{"compound": "strontium yttrium manganese oxide (Sr2YMn3O8)", "space_group": "P4/mmm", "method": "r2SCAN+U", "bulk modulus B_0 [GPa]": 144}
{"compound": "potassium lead fluoride (K2PbF4)", "space_group": "Pbam", "method": "r2SCAN", "bulk modulus B_0 [GPa]": 33}
{"compound": "magnesium iron ruthenium oxide (Mg2FeRuO6)", "space_group": "R3", "method": "r2SCAN+U", "bulk modulus B_0 [GPa]": 181}
{"compound": "RbScHBP2O9", "space_group": "P-1", "method": "r2SCAN", "bulk modulus B_0 [GPa]": 60}
{"compound": "WPd12In3", "space_group": "P4/mmm", "method": "r2SCAN", "bulk modulus B_0 [GPa]": 173}
{"compound": "scheelite-type NH4TcO4", "method": "r2SCAN+rVV10", "bulk modulus B_0 [GPa]": 28}
{"compound": "yttrium cobalt tin germanide (YCo4Sn4Ge2)", "space_group": "I-42m", "method": "r2SCAN", "bulk modulus B_0 [GPa]": 121}
{"compound": "KPbB5O9", "space_group": "P2_1/c", "method": "r2SCAN", "bulk modulus B_0 [GPa]": 30}